{"compound": "ferroelectric orthorhombic hafnia", "method": "DFT-r2SCAN", "ε_inf": 4.70, "ionic dielectric constant": 17.0, "refractive index": 2.17, "birefringence": 0.052, "normal-incidence reflectivity from ε_∞": 0.136, "electronic part of the polarisability (α_el) [Å³ per formula unit]": 4.40, "experimental value": "HfO2 (phase not stated): electronic permittivity 4 (from refractive index squared), refractive index 2.08 (at 480 nm)"}